Task: estimate the DFT-r2SCAN result for neutral Pt_Rh (site 2 of 3) in MnRh₆Pt [No. 47] (calculated in a cell of 32 atoms).
Answer: electronic DOS in a window of about ±0.4 eV centered on the Fermi energy 1.270 states/eV per atom, spin polarisation near the Fermi level 0.10 %, total magnetization of the cell 0.882 μB and highest spin magnetic moment among all atomic sites 3.828 μB

Q: What does DFT-PBEsol give for Be substituting for Cu in Cu [Fm-3m] (3.7% Be) (remark: doubtful)?
A: The electronic DOS in a window of about ±0.4 eV centered on the Fermi energy is 0.276 states/eV per atom.

Q: What does DFT (LDA) give for V2MoIr [Fm-3m]?
A: The electronic DOS in a window of about ±0.4 eV centered on the Fermi energy is 1.180 states/eV per atom.

Task: estimate the DFT (LDA) result for neutral Vac_In (next to 3 Bi and 9 In) in In₅Bi [No. 155] (calculated in a cell of 24 atoms).
Answer: electronic DOS in a window of about ±0.4 eV centered on the Fermi energy 0.506 states/eV per atom

Task: estimate the r²SCAN+SOC result for Li_Pd in face-centered cubic Pd (1 of 27 replaced).
Answer: electronic DOS in a window of about ±0.4 eV centered on the Fermi energy 1.546 states/eV per atom

Task: estimate the rev-vdW-DF2 result for Mg₇InSn₂ [No. 139].
Answer: electronic DOS in a window of about ±0.4 eV centered on the Fermi energy 0.266 states/eV per atom

Task: estimate the OFR2 result for MoPt7 [I4/mmm].
Answer: electronic DOS in a window of about ±0.4 eV centered on the Fermi energy 1.129 states/eV per atom

Q: What does DFT-HSE06 give for Ta_Cr in FrCrN₂ [No. 227] (1 of 8 replaced)?
A: The electronic DOS in a window of about ±0.4 eV centered on the Fermi energy is 0.311 states/eV per atom.